First-principles data

According to HSE06-D3(BJ)//r2SCAN+rVV10, an inhibitor layer of benzoic acid (bound by PhCOOH + OH* → C7H5O2* + H2O) on OH-terminated amorphous SiO₂ (4.1 OH nm⁻²) (1.45 nm² cell) (remark: r2SCAN+rVV10 missed its lab check on layers' densities and losses; one patch of a glass that a learned potential made; the slab has a lower form) has a maximum coverage before sites run out or added molecules gain over 0.7 eV less than the first of 3.4 molecules per nm².